First-principles data

AuKCl2 in R-3m, gold-197 Mössbauer spectra / r2SCAN+rVV10 / Au quadrupole splitting -4.02 mm/s / EFG Vzz (Au) -37.9 ×10²¹ V/m² / EFG asymmetry (Au) 0.00
K3SnIrCl8 in Pmn21, 193Ir Mössbauer spectrum / r2SCAN+rVV10 / Ir quadrupole splitting -0.25 mm/s / EFG Vzz (Ir) -1.51 ×10²¹ V/m² / EFG asymmetry (Ir) 0.67
IrPt4 in R-3m, 193Ir Mössbauer spectrum / r2SCAN meta-GGA / Ir quadrupole splitting 0.29 mm/s / EFG Vzz (Ir) 1.89 ×10²¹ V/m² / EFG asymmetry (Ir) 0.00
AuNiY in C2/m, gold-197 Mössbauer spectra / r2SCAN meta-GGA / Au quadrupole splitting -1.05 mm/s / EFG Vzz (Au) -9.60 ×10²¹ V/m² / EFG asymmetry (Au) 0.42
IrGaYO6 in P-31c, iridium-193 Mössbauer spectra / r2SCAN meta-GGA / Ir quadrupole splitting 0.54 mm/s / EFG Vzz (Ir) 3.41 ×10²¹ V/m² / EFG asymmetry (Ir) 0.36
Au3La2As3 in P6_3/mcm, gold-197 Mössbauer spectra / r2SCAN+rVV10 / Au quadrupole splitting 4.81 mm/s / EFG Vzz (Au) 44.9 ×10²¹ V/m² / EFG asymmetry (Au) 0.25
IrRb4O4 in I4/m, iridium-193 Mössbauer spectra / r2SCAN meta-GGA / Ir quadrupole splitting 8.19 mm/s / EFG Vzz (Ir) 53.1 ×10²¹ V/m² / EFG asymmetry (Ir) 0.00
AuCo6P4 in P-6m2, gold-197 Mössbauer spectra / r2SCAN meta-GGA / Au quadrupole splitting 0.59 mm/s / EFG Vzz (Au) 5.54 ×10²¹ V/m² / EFG asymmetry (Au) 0.02
AuNi3As8 in R-3, gold-197 Mössbauer spectra / r2SCAN meta-GGA / Au quadrupole splitting -0.08 mm/s / EFG Vzz (Au) -0.71 ×10²¹ V/m² / EFG asymmetry (Au) 0.00
Al3Ir2NiZr3 in P-62m, iridium-193 Mössbauer spectra / r2SCAN meta-GGA / Ir quadrupole splitting 6.74 mm/s / EFG Vzz (Ir) 43.7 ×10²¹ V/m² / EFG asymmetry (Ir) 0.00
Sn4AuPd15 in P4/mmm, gold-197 Mössbauer spectra / r2SCAN meta-GGA / Au quadrupole splitting 0.25 mm/s / EFG Vzz (Au) 2.36 ×10²¹ V/m² / EFG asymmetry (Au) 0.00
InIrSe3 in R-3, 193Ir Mössbauer spectrum / r2SCAN meta-GGA / Ir quadrupole splitting 0.52 mm/s / EFG Vzz (Ir) 3.39 ×10²¹ V/m² / EFG asymmetry (Ir) 0.00
AuCa2Ge3 in Fddd, gold-197 Mössbauer spectra / r2SCAN meta-GGA / Au quadrupole splitting 2.86 mm/s / EFG Vzz (Au) 27.0 ×10²¹ V/m² / EFG asymmetry (Au) 0.01
IrRu in P-6m2, iridium-193 Mössbauer spectra / r2SCAN meta-GGA / Ir quadrupole splitting -0.19 mm/s / EFG Vzz (Ir) -1.25 ×10²¹ V/m² / EFG asymmetry (Ir) 0.00
AuNd2P3 in Pnma, gold-197 Mössbauer spectra / r2SCAN meta-GGA / Au quadrupole splitting 3.66 mm/s / EFG Vzz (Au) 33.9 ×10²¹ V/m² / EFG asymmetry (Au) 0.32
Zn4AuLa5 in P4/mmm, gold-197 Mössbauer spectra / r2SCAN meta-GGA / Au quadrupole splitting -0.63 mm/s / EFG Vzz (Au) -5.94 ×10²¹ V/m² / EFG asymmetry (Au) 0.00
AuSr2Te in Cmcm, gold-197 Mössbauer spectra / r2SCAN+rVV10 / Au quadrupole splitting 1.31 mm/s / EFG Vzz (Au) 11.1 ×10²¹ V/m² / EFG asymmetry (Au) 0.88
AuYCaTe3 in Pnma, gold-197 Mössbauer spectra / r2SCAN+rVV10 / Au quadrupole splitting 0.74 mm/s / EFG Vzz (Au) 6.68 ×10²¹ V/m² / EFG asymmetry (Au) 0.54
IrRhCaAs2 in I-4m2, iridium-193 Mössbauer spectra / r2SCAN meta-GGA / Ir quadrupole splitting 0.60 mm/s / EFG Vzz (Ir) 3.86 ×10²¹ V/m² / EFG asymmetry (Ir) 0.00
FeIrSb6 in C2/m, 193Ir Mössbauer spectrum / r2SCAN+rVV10 / Ir quadrupole splitting -0.31 mm/s / EFG Vzz (Ir) -1.89 ×10²¹ V/m² / EFG asymmetry (Ir) 0.58
Bi3Au in P2_1/m, gold-197 Mössbauer spectra / r2SCAN+rVV10 / Au quadrupole splitting 0.58 mm/s / EFG Vzz (Au) 5.24 ×10²¹ V/m² / EFG asymmetry (Au) 0.52
SrCuIrO5 in C2/c, 193Ir Mössbauer spectrum / r2SCAN meta-GGA / Ir quadrupole splitting 1.73 mm/s / EFG Vzz (Ir) 10.6 ×10²¹ V/m² / EFG asymmetry (Ir) 0.60
Sr2Pd3AuAl4 in P-4m2, 197Au Mössbauer spectrum / r2SCAN meta-GGA / Au quadrupole splitting 1.84 mm/s / EFG Vzz (Au) 17.3 ×10²¹ V/m² / EFG asymmetry (Au) 0.00
La6CoIr2Au in R3, 197Au Mössbauer spectrum / r2SCAN meta-GGA / Au quadrupole splitting -1.06 mm/s / EFG Vzz (Au) -9.96 ×10²¹ V/m² / EFG asymmetry (Au) 0.00